Task: estimate the r2SCAN result for barium orthotellurate (Ba3TeO6) [R-3] (calculated at 600 K).
Answer: cubic force at classical thermal amplitudes (% of harmonic) 21, percentage share of four-phonon interactions in the scattering of heat-conducting phonons 10 and percentage of lattice thermal conductivity from wave-like tunnelling 23

Q: What does r2SCAN give for Mg30CdZnO32 [P4/mmm] (at 600 K)?
A: The cubic force at classical thermal amplitudes (% of harmonic) is 17 and the percentage share of four-phonon interactions in the scattering of heat-conducting phonons is 7.

Task: estimate the r2SCAN result for LaScTeO6 [P-31c] (at 600 K).
Answer: cubic force at classical thermal amplitudes (% of harmonic) 20, percentage share of four-phonon interactions in the scattering of heat-conducting phonons 8 and percentage of lattice thermal conductivity from wave-like tunnelling 14

Task: estimate the r2SCAN result for PdGeF6 [R-3] (at 600 K).
Answer: cubic force at classical thermal amplitudes (% of harmonic) 25, percentage share of four-phonon interactions in the scattering of heat-conducting phonons 26 and percentage of lattice thermal conductivity from wave-like tunnelling 12

Q: What does r2SCAN give for Al5P3S3 [Pmm2] (at 300 K)?
A: The cubic force at classical thermal amplitudes (% of harmonic) is 16, the percentage share of four-phonon interactions in the scattering of heat-conducting phonons is 11 and the percentage of lattice thermal conductivity from wave-like tunnelling is 0.00.

Q: What does r2SCAN+rVV10 give for AgIn3Sb2Te2 [P-4m2] (at 300 K)?
A: The cubic force at classical thermal amplitudes (% of harmonic) is 21, the percentage share of four-phonon interactions in the scattering of heat-conducting phonons is 28 and the percentage of lattice thermal conductivity from wave-like tunnelling is 3.

Q: What does r2SCAN+rVV10 give for YAgTe2 [P3m1] (at 300 K)?
A: The cubic force at classical thermal amplitudes (% of harmonic) is 24, the percentage share of four-phonon interactions in the scattering of heat-conducting phonons is 25 and the percentage of lattice thermal conductivity from wave-like tunnelling is 13.

Q: What does r2SCAN+rVV10 give for silicon monoselenide (SiSe) [Cmc21] (calculated at 600 K)?
A: The cubic force at classical thermal amplitudes (% of harmonic) is 22, the percentage share of four-phonon interactions in the scattering of heat-conducting phonons is 25 and the percentage of lattice thermal conductivity from wave-like tunnelling is 2.

Task: estimate the r2SCAN result for CaCd2As2 [P-3m1] (calculated at 300 K).
Answer: cubic force at classical thermal amplitudes (% of harmonic) 23, percentage share of four-phonon interactions in the scattering of heat-conducting phonons 8 and percentage of lattice thermal conductivity from wave-like tunnelling 6

Task: estimate the r2SCAN result for SrZnV2O7 [P21/c] (calculated at 300 K).
Answer: cubic force at classical thermal amplitudes (% of harmonic) 15, percentage share of four-phonon interactions in the scattering of heat-conducting phonons 13 and percentage of lattice thermal conductivity from wave-like tunnelling 25

Task: estimate the r2SCAN result for YSc2AlS6 [R3] (at 600 K).
Answer: cubic force at classical thermal amplitudes (% of harmonic) 25, percentage share of four-phonon interactions in the scattering of heat-conducting phonons 8 and percentage of lattice thermal conductivity from wave-like tunnelling 24

Q: What does r2SCAN+rVV10 give for magnesium tungstate (MgWO4) [C2/c] (calculated at 300 K)?
A: The cubic force at classical thermal amplitudes (% of harmonic) is 14, the percentage share of four-phonon interactions in the scattering of heat-conducting phonons is 9 and the percentage of lattice thermal conductivity from wave-like tunnelling is 6.